First-principles data

Compound; Symmetry; Case; Functional; Remark; Result; experimental value
Ca2Bi2O5; #14; -; PBEsol; -; hole effective mass (harmonic mean over directions) 0.866 mₑ; -
In2AlN3; Cmc21; +0.75% biaxial strain in the (100) plane; PBEsol; -; "hole effective mass (harmonic mean over directions) 0.258 mₑ; energy relative to the unstrained structure 1.272 meV per atom; average in-plane stress (tensile positive) 2.192 GPa"; -
Ge5SnO6; -; sheet; r²SCAN; -; hole effective mass (harmonic mean over directions) 1.799 mₑ; -
GaAl4P5; #44; -; LAK; -; hole effective mass (harmonic mean over directions) 0.363 mₑ; -
BN; #42; [010] axis strained uniaxially by -2%; r²SCAN+rVV10; -; "hole effective mass (harmonic mean over directions) 0.920 mₑ; energy relative to the unstrained structure 0.813 meV per atom; σ (uniaxial, tension positive) -0.919 GPa"; -
Sn4S7Se; R3m; -; PBEsol; doubtful; hole effective mass (harmonic mean over directions) 0.894 mₑ; -
LuH3O3; #173; +3% biaxial strain parallel to (11-20), zero out-of-plane strain; PBE; doubtful: a control may not isolate what it is meant to, or may not be quite as described; hole effective mass (harmonic mean over directions) 1.049 mₑ; -
Sn3SiO8; #148; +1% biaxial strain parallel to (0001), zero out-of-plane strain; PBEsol; doubtful; hole effective mass (harmonic mean over directions) 2.442 mₑ; -
Y2O3; #114; -; PBEsol; doubtful; hole effective mass (harmonic mean over directions) 2.744 mₑ; -
SnPbSi2O8; #44; at 5 GPa; PBEsol; -; hole effective mass (harmonic mean over directions) 1.412 mₑ; -
BaCaH4; #31; -; PBE+D3(BJ); -; hole effective mass (harmonic mean over directions) 1.195 mₑ; -
Ge2SSe; #11; -; GLLB-SC; -; hole effective mass (harmonic mean over directions) 0.528 mₑ; -
TiSiC2; #156; -; PBEsol; doubtful; hole effective mass (harmonic mean over directions) 0.697 mₑ; -
PbZn5S6; #156; -; LDA (VWN); -; hole effective mass (harmonic mean over directions) 0.525 mₑ; -
GeSi2N4; #9; biaxial ε_∥ = +1%, (001) plane; GFN1-xTB (tight binding); doubtful; hole effective mass (harmonic mean over directions) 2.337 mₑ; -
ScAl2BN4; P3m1; on the lattice of GaAl2BN4; PBE; -; hole effective mass (harmonic mean over directions) 0.885 mₑ; -
CdZnTe2; #156; [1-100] axis strained uniaxially by +0.8%; PBEsol; -; "hole effective mass (harmonic mean over directions) 0.179 mₑ; energy relative to the unstrained structure 0.251 meV per atom; σ (uniaxial, tension positive) 0.382 GPa"; -
BaSrZrPbO6; #47; -; rVV10+U; doubtful; hole effective mass (harmonic mean over directions) 1.223 mₑ; -
BiInSb4Te9; -; sheet; PBE; doubtful: the k-points may have missed a band edge, or a crossing of bands; hole effective mass (harmonic mean over directions) 0.519 mₑ; -
Mg3Al2O6; #160; biaxial ε_∥ = +1.6%, (0001) plane; PBEsol; doubtful; hole effective mass (harmonic mean over directions) 2.406 mₑ; -
CsPd2O3; #166; -; revTPSS; doubtful; hole effective mass (harmonic mean over directions) 1.032 mₑ; -
Cd2Zn2S3Se; #156; -; PBE; -; hole effective mass (harmonic mean over directions) 0.319 mₑ; -
Ba3HfTi2O9; #25; biaxial ε_∥ = +2.4%, (100) plane; r²SCAN; doubtful; hole effective mass (harmonic mean over directions) 1.396 mₑ; -
InS; -; free-standing 2D crystal, uniaxially strained in-plane by +1.6%, normal to a shortest lattice vector; PBE; doubtful; hole effective mass (harmonic mean over directions) 3.589 mₑ; -
WO2Br2; Pmma; -1% uniaxial strain along [100]; rev-vdW-DF2; -; "hole effective mass (harmonic mean over directions) 1.133 mₑ; energy relative to the unstrained structure 1.626 meV per atom; σ (uniaxial, tension positive) -1.958 GPa"; -
Mg2Zn2STe3; Pm; -0.8% biaxial strain in the (001) plane; PBEsol; -; "hole effective mass (harmonic mean over directions) 0.299 mₑ; energy relative to the unstrained structure 0.991 meV per atom; average in-plane stress (tensile positive) -0.657 GPa"; -
ScInN2; P4/mmm; -; WC; doubtful; hole effective mass (harmonic mean over directions) 0.515 mₑ; -
PtPdSe2S2; P21/c; +1.6% biaxial strain in the (001) plane, other dimensions held; PBE; doubtful: it relaxed to a cell whose proportions differ from the given one's by over 8%; "hole effective mass (harmonic mean over directions) 1.246 mₑ; energy relative to the unstrained structure 3.448 meV per atom; average in-plane stress (tensile positive) 1.395 GPa"; -
GaSc2Al3N6; #38; -; mBJ; -; hole effective mass (harmonic mean over directions) 0.509 mₑ; -
M'-YTaO4; #13; biaxial ε_∥ = -3.6%, (001) plane; PBEsol; -; "hole effective mass (harmonic mean over directions) 1.931 mₑ; energy relative to the unstrained structure 31.44 meV per atom; average in-plane stress (tensile positive) -11.94 GPa"; -
cubic elpasolite Cs2KYF6; -; -; r²SCAN; doubtful; hole effective mass (harmonic mean over directions) 7.363 mₑ; -
CdS; #186; -; PBEsol; -; hole effective mass (harmonic mean over directions) 0.287 mₑ; CdS (wurtzite, P63mc): hole mass = 0.8 m_e